Calculated properties

CaMg$_{5}$As$_{4}$ [P$\bar{3}$m1], (10$\bar{1}$0)-plane biaxial strain: -3% | r2SCAN+rVV10 | cell volume per atom: 21.2 Å3/atom
NaCl$_{2}$F [P4/mmm] | DFT (LDA) | cell volume per atom: 18.5 Å3/atom